First-principles data

With r²SCAN+rVV10, we obtain for Ba2BiInS4Se in #36 a rigidity modulus of 24 GPa and a Young's modulus of elasticity of 61 GPa.

With DFT (r2SCAN), we obtain for Li4O3Zr4 in #166 a rigidity modulus of 60 GPa and a Young's modulus of elasticity of 151 GPa.